We ran DFT-PBEsol on a (100) film of BaPt2Zn4 (about 8 Å thick (on the ordered crystal's own axes), with Mg for the outermost Zn) and found that its workfunction is 3.47 eV. We ran HISS on orthorhombic Pd5CuGa6(010) surface in Cmmm, orthorhombic (13.0 Å thick layer) and found that its workfunction is 4.86 eV.